DFT results

formula	space group	system	theory	result
SrTiP₂O₈	C2/c	Cl-for-O substitution (Cl(O)) (site 4 of 4), 3.12% Cl doping	r²SCAN	lattice parameter a 16.62 Å; b-axis lattice constant 5.243 Å; c 8.258 Å; avg. dopant–NN distance 2.039 Å; atomic volume change ΔΩ/Ω0 2.326 %
chalcopyrite zinc tin nitride	-	-	r²SCAN	lattice parameter a 4.747 Å; c 9.569 Å
BaNbP2O8	P-3m1	-	r²SCAN	lattice parameter a 5.250 Å; c 7.425 Å
D019 MoIr₃	-	Ni-for-Ir substitution (Ni(Ir)), 1 out of 18	r²SCAN	lattice parameter a 5.486 Å; c 4.377 Å; average distance from the dopant site to its 12 nearest neighbors 2.706 Å; atomic volume change ΔΩ/Ω0 -0.838 %